First-principles data

## SrTi2PbO6 (P4/mmm), at 2 GPa
PET-OMAD-S (machine-learned potential) results
volume per atom: 11.8 A^3/atom